First-principles data

We ran GGA-PBE on Ba2O6SnTi (P4/mmm) (+4.5% biaxial strain in the (001) plane, other dimensions held) (remark: without LO-TO splitting) and found that its ω_max(Γ) is 609 cm^-1.
We ran PET-MAD-S 1.6 (machine-learned potential) on BrMg4PTe2 (Pmm2) (remark: without LO-TO splitting) and found that its ω_max(Γ) is 396 cm^-1.
We ran PET-OMat-S (machine-learned potential) on C3Hf2Ti (I4/mmm) (remark: without LO-TO splitting) and found that its ω_max(Γ) is 700 cm^-1.
When InLaTe3 (P3m1) is calculated with MACE-MPA-0+D3(BJ) (machine-learned potential) (remark: without LO-TO splitting), the ω_max(Γ) is 180 cm^-1.